Task: estimate the r2SCAN+rVV10 on rescaled PBEsol geometries result for a kink in the close-packed A ledge with a square microfacet on the (111) surface plane of cubic Cu (Fm-3m) (derived from the unreconstructed high-index (15 13 23) face with one kink every 11.4 Å and 8.3 Å wide terraces) (remark: this method missed its lab check; not converged with the slab's thickness or the k-mesh).
Answer: mean thermal kink spacing x0 (independent-kink estimate, 25 °C) 48 nm and mean thermal kink spacing x0 (independent-kink estimate, 200 °C) 5.6 nm